## Ca3 In3 Rh1 Sn2 (P-62m)
r2SCAN meta-GGA results
mean atomic volume: 25 Å³ per atom